{"formula": "rhombohedral AuCrF6", "sg": "R-3", "xc": "HSE06", "sizes of the largest moments within atomic spheres (Cr) [μB]": 2.33, "sizes of the largest moments within atomic spheres (Au) [μB]": 1.06, "sizes of the largest moments within atomic spheres (F) [μB]": 0.11}
{"formula": "K2CaCu6O2(AsO4)4", "sg": "C2", "xc": "r2SCAN shifted to the HSE06 gap", "refractive index at long wavelengths": 1.81, "electronic permittivity": 3.29, "refractive index at 589 nm": 1.86, "birefringence at long wavelengths": 0.045, "birefringence at 589 nm": 0.055, "Abbe number": 21}
{"formula": "cubic NdRu4Sb12", "sg": "Im-3", "xc": "r2SCAN", "field gradient Vzz (Nd) [×10²¹ V/m²]": 0.00, "field gradient Vzz (Ru) [×10²¹ V/m²]": 5.86, "field gradient's asymmetry (Ru)": 0.00, "quadrupole coupling size (Ru) [MHz]": 65.2, "highest NQR line (Ru) [MHz]": 19.6, "field gradient Vzz (Sb) [×10²¹ V/m²]": -19.1}
{"formula": "monoclinic KAgSe2", "sg": "C2/c", "xc": "r2SCAN + SOC", "valence spin splitting [meV]": 0.00, "valence spin splitting coefficient α [eV Å]": 0.00, "conduction spin splitting [meV]": 0.00, "conduction spin splitting coefficient α [eV Å]": 0.00}
{"formula": "tetragonal Mn2RuIr9", "sg": "P4/mmm", "xc": "r2SCAN", "formation energy [eV per atom]": -0.18}
{"formula": "monoclinic MnAuSb2", "sg": "Pm", "xc": "r2SCAN", "calculated band gap with spin-orbit coupling [eV]": 0.00}
{"formula": "cubic Mg4P6ON12", "sg": "I-43m", "xc": "r2SCAN", "elastic constant (C11) [GPa]": 249, "elastic constant (C12) [GPa]": 108, "elastic constant (C44) [GPa]": 101}
{"formula": "orthorhombic RbAgCu2Br4", "sg": "I222", "xc": "r2SCAN+rVV10", "electrons per atom (filled shells, Br 4p)": 5.6, "band centre from the valence band top (filled shells, Br 4p) [eV]": -3.43}
{"formula": "monoclinic In2SnBr2Cl2", "sg": "C2/m", "xc": "r2SCAN+rVV10", "electrons per atom (filled shells, In 5s)": 1.9, "band centre from the valence band top (filled shells, In 5s) [eV]": -2.68, "electrons per atom (filled shells, In 5p)": 0.8, "electrons per atom (filled shells, Sn 5s)": 1.9, "band centre from the valence band top (filled shells, Sn 5s) [eV]": -5.22, "electrons per atom (filled shells, Sn 5p)": 1.4}
{"formula": "La2RhSe", "sg": "Cmcm", "xc": "r2SCAN+rVV10", "permittivity at 633 nm (ε1)": 6.4, "permittivity at 633 nm (ε2)": 13}
{"formula": "monoclinic Ag2MgP2S6", "sg": "C2/c", "xc": "r2SCAN", "calculated least direct gap [eV]": 3.05}
{"formula": "orthorhombic TeI3Br", "sg": "Pmn2_1", "xc": "r2SCAN+rVV10", "formation energy [eV per atom]": -0.14}